Computed values

Formula; Symmetry; Theory; Lowest optical-branch frequency at the BZ center (negative for an imaginary mode) [cm-1]
Cd4Zn2Se3Te3; P3m1, #156; PET-OMAD-S (machine-learned potential); 19.59